GGA-PBEsol run on Ti2NbCu6Al3 (P4/mmm, No. 123), -1% (001) biaxial strain finished: unit-cell parameter a = 2.813 angstrom, c lattice constant = 20.24 angstrom, density ρ = 6.751 g cm⁻³, ⟨dNN⟩ = 2.565 angstrom, d_min(Ti–first shell) = 2.670 angstrom, longest Ti–neighbour distance in the first coordination sphere = 2.813 angstrom